{"compound": "the gas-phase reaction Al2(C2H5)6 → 2 Al(C2H5)3", "method": "optB88-vdW//PBE0-D3(BJ)", "remark": "not checked against measurements", "dissociation enthalpy at 298 K [kJ/mol]": 85.5}